Calculated properties

We ran r2SCAN meta-GGA on the V_O+H complex in a-InZnO with In:Zn = 2:1 (charge +1, with H bonded to In at 1.81 Å, In at 2.12 Å, and 2.76 Å from the nearest O) (remark: a learned potential made the glass; this method's wavenumbers just missed their lab check) and found that its ω_max of H (harmonic) is 1489 cm^-1 and its QB(H) is -0.41 e.
When the reaction Hacac → acac* + H* (by O-H scission; Hacac = acetylacetone (enol)) on native oxide of tungsten, modeled as amorphous WO₃ with 4.1 OH per nm² (1.46 nm² cell, gas at 10 Pa) is calculated with transition-state theory on optB88-vdW//r²SCAN+rVV10 (remark: r2SCAN+rVV10 missed its lab check on sticking probabilities; from a constrained structure, not a true saddle; one patch of a glass that a learned potential made; the product can fall back, so it assumes a further step that takes 1 s; with estimated vibrations), the log10 of the site-normalised net rate (s⁻¹) at 150 °C, parallel reactions not considered is 0.2, the log10 of the site-normalised net rate (s⁻¹) at 250 °C, parallel reactions not considered is -2.7, the log10 of the site-normalised net rate (s⁻¹) at 350 °C, parallel reactions not considered is -4.6 and the log10 of the site-normalised net rate (s⁻¹) at 450 °C, parallel reactions not considered is -6.0.
We ran r²SCAN+rVV10 on a surface Rh atom (bonded to 9 Rh, and to Al of the adsorbate; level with the adsorbate-free surface's top heavy atom) beside intact adsorbed AlMe2(OiPr) on bare Rh(111) (coverage 1.01 per nm²) (remark: partly dissociated, with a bond stretched by over 18%; at best metastable, as a reacted form is lower) and found that its shortest Rh-Rh bond distance is 2.64 Å, its longest Rh-Rh bond distance is 2.77 Å and its substrate–adsorbate bond distance d(Rh–Al) is 2.50 Å.
When the embedded four-layer slab with hexagonal stacking on (111) in InP (space group F4̄3m, cubic) (both faces together) is calculated with LDA on r²SCAN geometries (remark: not checked against measurements), the planar fault energy is 47.7 mJ/m².
When the gas-phase dissociation Ta(CH2Ph)Cl4⁻ → Ta(CH2Ph)Cl3⁻ + Cl is calculated with ωB97M-V//ωB97X-D3(BJ) (remark: not checked against measurements), the 0 K dissociation energy is 4.21 eV.
When the reaction CH2OH* → CH2* + OH* on Al/Co-terminated CoAl(110) is calculated with harmonic transition-state theory on rev-vdW-DF2 (remark: this method missed its lab check on barriers), the 200 °C forward rate constant, log10(k/s⁻¹) is 12.3, the 300 °C forward rate constant, log10(k/s⁻¹) is 12.4, the 400 °C forward rate constant, log10(k/s⁻¹) is 12.6 and the log10 of the reverse rate constant in s⁻¹ at 300 °C, per site at unit coverages is 3.1.
When Ir(211): BH₂OC(CF₃)(CHC(CF₃)(O))* -> BHOC(CF₃)(CHC(CF₃)(O))* + H* is calculated with harmonic transition-state theory on r²SCAN+rVV10//rev-vdW-DF2 (remark: the same calculation in rev-vdW-DF2 missed its lab check on barriers; a bond is so stretched that an adsorbate may be little more than its pieces; the barrier may be far too high, as the path may not begin at the reactant's lowest pose), the 200 °C forward rate constant, log10(k/s⁻¹) is 9.7, the 300 °C forward rate constant, log10(k/s⁻¹) is 10.2 and the 400 °C forward rate constant, log10(k/s⁻¹) is 10.6.
We ran HSEsol on an In-for-Sn substitution (InSn) in rutile SnO₂ (space group P4₂/mnm, tetragonal) (in its lowest form at each charge) (remark: the supercell may bias an open shell's anisotropy; not checked against measurements) and found that its dE_f/dε for biaxial strain in the (001) plane, tension positive, q = 0 is -83 meV/% and its strain coefficient of the formation energy for uniaxial stress along [100], tension positive, charge state q = 0 is -16 meV/%.
When the gas-phase oxidative addition Rh(C2H4)(acac) + SiH2Cl2 → RhH(SiHCl2)(C2H4)(acac) (acac: acetylacetonate) is calculated with PBE0-D3(BJ)//ωB97X-D3(BJ) (remark: the same calculation in ωB97M-V missed its lab check on transition metals' reaction enthalpies; the bond is only partly broken in the product), the ΔH of reaction at 298 K is -183.7 kJ/mol.
When a surface Al atom (bonded to 3 N, and to C of the adsorbate; 0.1 Å above the adsorbate-free surface's top heavy atom) beside intact adsorbed C2H4 on clean (101̄0) surface of AlN (coverage 1.08 per nm²) is calculated with HSE06 ΔSCF on r²SCAN+rVV10 geometries (remark: its lab check passed, but had no case like this; its calibration, in a metal, may not carry over), the Al 2p3/2 XPS peak position on a binding-energy scale zeroed at the adsorbate-free surface's vacuum level and calibrated with one measured line is 77.49 eV.
We ran r²SCAN on r²SCAN+rVV10 geometries on a surface O atom (bonded to H and 2 Al, and to Hf of the adsorbate; donating an H bond to O; 1.4 Å below the adsorbate-free surface's top heavy atom) beside intact adsorbed HfCl4 on OH-terminated amorphous Al₂O₃ (7.2 OH nm⁻²) (coverage 0.90 per nm²) (remark: one small patch, and a learned potential made the glass; the surface is metastable, as it has a lower form; a bond of the surface opens) and found that its net Bader charge of the oxygen atom in the ground state is -1.54 e and its Q_Bader of O (final state, incl. core-hole charge) is -0.95 e.
When the gas-phase dissociative electron attachment e⁻ + PtCl2(CO)2 → PtCl(CO)2⁻ + Cl is calculated with r²SCAN-D4//ωB97X-D3(BJ) (remark: not checked against measurements), the thermochemical threshold at 0 K is 0.23 eV.
We ran B2GP-PLYP-D3(BJ)//ωB97X-D3(BJ) on gaseous SiH2(iBu) (name: dihydrido(isobutyl)silicon) (remark: not checked against measurements) and found that its vertical IP is 7.85 eV, its adiabatic ionization energy is 6.74 eV, its VEA is 0.52 eV and its vertical detachment energy (VDE) of the anion is 1.63 eV.
We ran scalar-relativistic MP2 on an isolated Fe⁰–Cu⁰ atom pair (lowest electronic state found, relative to the separate atoms) (remark: not checked against measurements) and found that its interatomic potential at 0.25 Å is 8053.8 eV, its interatomic potential at 0.3 Å is 5209.9 eV, its interatomic potential at 0.35 Å is 3559.7 eV, its interatomic potential at 0.4 Å is 2485.8 eV, its interatomic potential at 0.45 Å is 1701.9 eV and its interatomic potential at 0.5 Å is 1187.8 eV.
We ran DFT (PBEsol) on antipolar orthorhombic (Pbca) ZrO2 with Mg on 3.12% of the cation sites and compensating vacancies on 1.56% of the O sites (clamped to the polar phase's (001) plane at -1% biaxial strain, in its own lowest orientation, one quasi-random Zr31MgO63 cell) (remark: not checked against measurements) and found that its minimum pseudocubic lattice parameter is 4.998 Å, its middle pseudocubic lattice parameter is 5.107 Å and its largest of the three pseudocubic cell lengths is 5.195 Å.
When a C atom (in CH3O3S; bonded to 3 H and S) of reacted MeSO3H (split into CH3O3S (on Si) and H (on O)) on amorphous SiO₂ after drying, with 1.4 free OH/nm² and exposed, strained Si centers (coverage 0.69 per nm²) is calculated with PBEsol ΔSCF on r²SCAN+rVV10 geometries (remark: not checked against measurements; one small patch, and a learned potential made the glass; the surface is metastable, as it has a lower form; other products may be lower), the C 1s CLS (ref.: C bonded to 3 H and S in MeSO3H gas) is 0.04 eV.